Simulation summary

Formula  Space group  Case  Functional  Remark  Result
monoclinic HfO₂  P2₁/c  N_O–Hᵢ pair, charge +1, spin 1/2, on the O site with 3 Hf at a mean 2.08 Å, about C1 symmetry, nucleus: H with 1 N at 1.03 Å and 1 Hf at 2.47 Å, part of the defect, 1.03 Å from the atom with the most spin  DD-PBE0 on HSE06 geometries  this charge is never the stable one  isotropic ¹H HFCC a_iso -44.6 MHz; electron–nuclear dipolar coupling A_dip of ¹H (A∥ = A_iso + 2A_dip) 24.7 MHz; site spin magnetisation (Voronoi-cell integration) 0.041 electrons
CF₃ adsorbed on the Ir (111) facet  -  -  r2SCAN+rVV10//rev-vdW-DF2  the same calculation in rev-vdW-DF2 missed its lab check  formation energy w.r.t. HF(g) + CH₄(g) + H₂(g) 1.86 eV
layered hexagonal ZnO doped with 16.7 cat% Mg, held flat  -  lattice-matched in plane to wurtzite (0001), biaxially strained by 0%, one SQS supercell (Zn₄₀Mg₈O₄₈)  r2SCAN  not checked against measurements  lattice constant a 3.241 Å; unit-cell parameter c 4.814 Å
SrTiO₃ (perovskite, 4 f.u. cell, 1 Hf in place of Ti)  -  epitaxial (001) film, +1% misfit strain, single-domain P1 phase, pseudocubic frame with a ≤ b, at 0 K and constant strain  r2SCAN+rVV10 with PBEsol's Born charges and ε∞  this method missed its lab check; for one orientation of the dopants; the cell is polar, so this may be a frozen ferroelectric's response; omits the quantum motion that keeps real SrTiO3 non-polar  lowest principal value of the static dielectric constant κ 54.1; principal static dielectric constant ε_2 (ε_1 ≤ ε_2 ≤ ε_3) 60.2; largest principal static dielectric constant 76.6
anatase TiO2 with 4 Al for Ti and 2 O vacancies in 16 formula units  -  lowest arrangement found, stress-free, space group P-1, the ideal anatase cell's axes a ≤ b  PBEsol on r2SCAN+rVV10 geometries  not checked against measurements; a lower form of the anatase cell exists  avg. Ti Born effective charge (BEC, aa component) 5.39 e; average Born effective charge of Ti along the b axis 5.27 e; site-averaged BEC of Ti along c 5.08 e; avg. Al Born effective charge (BEC, aa component) 3.72 e; average Born effective charge of Al along the b axis 2.81 e; site-averaged BEC of Al along c 3.34 e
amorphous Al₂O₃ with 7.2 OH per 100 Å² of surface  -  reaction [C6H6N]* + Mo(MeCp)(CO)2(NO) → [C6H6N]Mo(MeCp)(CO)(NO)* + CO (Mo(MeCp)(CO)2(NO) = dicarbonyl(methylcyclopentadienyl)(nitrosyl)molybdenum) at a full inhibitor layer of aniline (bound by aniline + OH* → C6H6N* + H2O; 4.5 per nm²), less one molecule per cell,, at a gas pressure of 10 Pa, in a 1.11 nm² simulation cell  transition-state theory on r2SCAN+rVV10  not checked against measurements; an unconfirmed saddle; one patch of a glass that a learned potential made; the slab has a lower form; with estimated vibrations  Arrhenius parameter E_a for the rate constant from the adsorbed state at 250 °C 2.12 eV; log10(ν / s⁻¹) of the reaction out of the adsorbed state at 250 °C 11.3; log10 of the first-order rate constant for reaction of the adsorbed species, in s⁻¹, at 250 °C -9.1; lg(k_rev/s⁻¹), T = 250 °C 2.0; log10 of the fraction of impinging molecules that react at 250 °C -21.9
the gas-phase reaction SnCl4(NHMe2) → SnCl4 + HNMe2  -  -  r2SCAN-D4//PBE0-D3(BJ)  not checked against measurements  bond strength as the dissociation enthalpy at T = 298 K 83.3 kJ/mol
cubic Rh  Fm-3m  60° dislocations with b = 1/2⟨110⟩, 1/2⟨110⟩(111) slip system, dislocation line along ⟨110⟩, dipole array with a core–core distance of 24 Å  RPBE on PBEsol geometries  not checked against measurements  total dislocation energy per unit length, core plus elastic 1.287 eV/Å
gas-phase ion-pair formation e⁻ + GaMe(OMe) → GaMe⁺ + OCH3⁻ + e⁻  -  -  CCSD(T)//ωB97X-D3(BJ)  not checked against measurements  0 K thermochemical threshold energy 8.69 eV
the gas-phase dissociative ionization e⁻ + AsHBr → AsH⁺ + Br + 2 e⁻  -  -  r2SCAN-D4//ωB97X-D3(BJ)  not checked against measurements  0 K thermochemical threshold energy 12.51 eV
the reaction cyclo[CH2CH2CH2CH2CH]* → cyclo[CH2CH2CH2CHCH]* + H* on Mo(321)  -  -  RPBE//rev-vdW-DF2  -  activation barrier relative to the adsorbed reactant 0.25 eV
gas-phase dissociative electron attachment e⁻ + TeMe(SMe) → TeMe + SMe⁻  -  -  CCSD(T)//ωB97X-D3(BJ)  not checked against measurements  0 K thermochemical threshold energy 0.31 eV
In/Sb co-substituted anatase TiO₂ with 1 In and 1 Sb on the Ti sublattice per 8 f.u.  -  stress-free P1 structure, lowest-energy arrangement identified  r2SCAN+rVV10  not checked against measurements  fractional contribution of oxygen to the valence band edge 0.95; proportion of the conduction band edge derived from titanium states 0.98
β-Si₃N₄(0001) slab first terminated by 6.0 F and 6.0 NH per nm², now with 3 additional F in place of each of 2.0 N per nm²  -  1.50 nm² surface cell  HSE06//r2SCAN+rVV10  a rebuilt layer, which a real surface needn't reach  shift of the vacuum level from the unmodified surface, relative to the potential deep in the slab 0.58 eV
amorphous indium zinc oxide with an atomic In:Zn ratio of 1:2  -  O atom (neighbours Zn at 1.99 Å (which has 4 O), Zn at 1.99 Å (4 O), Zn at 1.99 Å (4 O), In at 2.28 Å (6 O); H at 2.17 Å; 2.17 Å from the defect) at interstitial H (charge 0; as H on metal; nearest metals Zn at 1.7 Å, In at 2.0 Å, Zn at 2.3 Å, In at 2.8 Å and In at 2.9 Å)  HSE06 on r2SCAN geometries  a learned potential made the glass; the structure isn't a minimum in HSE06; this form is never the stable one in HSE06  one-third of the trace of the ¹⁷O hyperfine tensor -37.0 MHz; principal ¹⁷O HFCC (smallest in magnitude) -5.0 MHz; oxygen-17 principal hyperfine parameter A of intermediate magnitude -5.0 MHz; ¹⁷O hyperfine coupling A_zz (largest-magnitude principal value) -100 MHz
the reaction Ti(CH3CH(CH3)O)2* + H* → Ti(CH3CH(CH3)O)* + CH3CH(CH3)OH* on Al-terminated Al3Ti(110)  -  -  harmonic transition-state theory on r2SCAN+rVV10//rev-vdW-DF2  the same calculation in rev-vdW-DF2 missed its lab check on barriers; the saddle is only one stage's, and another may be higher; DFT didn't follow the whole path  log10(k_rev/s⁻¹) at 300 °C, per site at unit coverages 7.2
Ca-Hf co-doped wurtzite GaN with 16.7% Ca and 16.7% Hf on the cation sites  -  film orientation (0001), -2% biaxial strain, Ga₃₂Ca₈Hf₈N₄₈ simulation cell, one quasi-random structure  r2SCAN+rVV10  this method missed its lab check  ordinary component of the high-frequency dielectric tensor, E ⊥ c 5.74; ε_∞ parallel to c 5.92
germanium (space group Fd-3m) substitutionally doped with aluminum to 6.8×10²⁰ atoms/cm³ (1.56 atomic percent)  -  regularly spaced neutral dopants, constrained to the pristine r2SCAN cell, no SO coupling, CBM assigned to the L point  r2SCAN  not checked against measurements  E_c(Γ) − E_CBM in the undoped host -0.062 eV; Gamma-valley energy shift with respect to the CB edge due to doping 0.033 eV; energy separation of the Δ valley at 0.81 ΓX from the conduction band edge in the undoped material 0.346 eV; Δ-valley shift with respect to the CB edge due to doping (valley at 0.81 of Γ→X) -0.022 eV
elementary step C2* → 2C* on NiAl(110) terminated by both Al and Ni  -  -  r2SCAN+rVV10//rev-vdW-DF2  the same calculation in rev-vdW-DF2 missed its lab check; a much lower path may exist  activation barrier relative to the adsorbed reactant 2.02 eV
the gas-phase dissociation Si3H8 → SiH(SiH3)2 + H  -  -  B2GP-PLYP-D3(BJ)//ωB97X-D3(BJ)  not checked against measurements  bond dissociation energy at 0 K 3.57 eV
gas-phase reaction LaHCl2 → LaCl2 + H  -  -  a collision-limit estimate on ωB97M(2)//PBE0-D3(BJ)  not checked against measurements  log10 of the upper limit to the high-pressure-limit rate constant (s⁻¹) at 200 °C -15.6; log10 of the upper limit to the high-pressure-limit rate constant (s⁻¹) at 300 °C -10.2; log10 of the upper limit to the high-pressure-limit rate constant (s⁻¹) at 400 °C -6.3
the gas-phase dissociative electron attachment e⁻ + AlMe2(vinyl) → AlMe(vinyl) + CH3⁻  -  -  PBE0-D3(BJ)//ωB97X-D3(BJ)  not checked against measurements  0 K thermochemical threshold energy 3.48 eV
tetragonal ZnPd₅Se  P4/mmm  r2SCAN-relaxed structure  r2SCAN+SOC  -  v_F (Fermi-surface average) 4.98 ×10⁵ m/s
H₂O⁺ + InH₂ + 2e⁻ fragmentation channel of gas-phase InH₂(OH₂) under electron impact  -  -  ωB97M-V//ωB97X-D3(BJ)  not checked against measurements  0 K thermochemical threshold energy 12.83 eV
P–Sb pair (neutral atoms, isolated)  -  lowest state identified, spin-unrestricted SCF  scalar-relativistic r2SCAN  -  number of unpaired electrons (n_α − n_β) at r = 0.7 Å 0.00; number of unpaired electrons (n_α − n_β) at r = 0.8 Å 0.00; number of unpaired electrons (n_α − n_β) at r = 0.9 Å 0.00; number of unpaired electrons (n_α − n_β) at r = 1 Å 0.00; number of unpaired electrons (n_α − n_β) at r = 1.1 Å 0.00; number of unpaired electrons (n_α − n_β) at r = 1.2 Å 0.00
an O vacancy with added H and F near the interface of amorphous SiO2 on amorphous InGaZnO4 (model 2)  -  1.2 Å into the amorphous InGaZnO4 from interface 1  HISS  one site in one model; the defect moves or rebonds away from this site; a nearby site is lower; a lower structure may be missing; not checked against measurements  passivation reaction energy (exothermic negative), chemical potentials from H₂ and F₂ molecules, Fermi level at midgap of amorphous InGaZnO₄ -4.08 eV; passivation reaction energy (negative if exothermic) from HF (Fermi level at mid-gap of amorphous InGaZnO4) -1.04 eV
GaCl₃ on a Si(100)-(2×1) slab whose dimer atoms each carry one Cl  -  molecular adsorption, coverage 0.85 nm⁻²  r2SCAN+rVV10  -  shortest bond from adsorbate Ga to surface Cl 2.80 Å; largest change in gallium-chlorine bond length on adsorption 0.016 Å
bixbyite Y₂O₃  -  point defect W_Y, lattice site of multiplicity 8 and Wyckoff letter a, bonded to 6 O, bond lengths averaging 2.28 Å  HSE06  -  ZPL of the conduction-band-to-defect transition (initial charge state +3) 2.92 eV; Franck–Condon shift for electron capture at charge +3 1.14 eV; average phonon energy for electron capture in charge state +3 81 meV; lower bound on the HR factor for electron capture at charge +3 14.0; classical barrier for nonradiative electron capture in the +3 charge state 0.70 eV; PL peak position for radiative electron capture by the +3 charge state 1.79 eV
zinc-blende InAs  F-43m  interstitial Cu, charge +1, no free-carrier scattering, 1e20 defects/cm³  r2SCAN + T-matrix and Boltzmann transport  this method missed its lab check on dopants that give free carriers; the defect's scattering is probably a little low; the host's gap nearly or wholly closes in this functional  300 K lattice thermal conductivity with phonon MFPs boundary-limited to 20 nm 2.75 W/m-K; 300 K lattice thermal conductivity with phonon MFPs boundary-limited to 100 nm 5.39 W/m-K; 300 K lattice thermal conductivity with phonon MFPs boundary-limited to 1000 nm 10.1 W/m-K
single Ga_Al defect in the first atomic layer of Al₃Sc(111) (Al/Sc termination)  -  -  BEEF-vdW on rescaled rev-vdW-DF2 geometries  the same calculation in rev-vdW-DF2 missed its lab check on pure metals  Ga-on-Al defect formation energy E_f (chemical potentials: gas-phase GaH₃ − 3/2 H₂ for Ga, elemental solid for Al) -1.63 eV; energy of segregation from the corresponding site 4.9 Å deep to this site (negative if favorable) -0.23 eV
amorphous In-Si oxide (In:Si = 5:1)  -  -  HSE06  a learned potential made the glass; not checked against measurements; this method's gaps are too narrow, to judge by measurements on In-Ga-Zn oxides; larger cells give narrower gaps  calculated energy gap including band-tail states 2.38 eV
gas-phase reaction Ni(CH2CHCH2)Cp → Ni + cyclo[CH(CH2CHCH2)CHCHCHCH]  -  -  CCSD(T)//PBE0-D3(BJ)  not checked against measurements; a large T1 diagnostic; a ground state's spin is unsure  298 K enthalpy of reaction 416.2 kJ/mol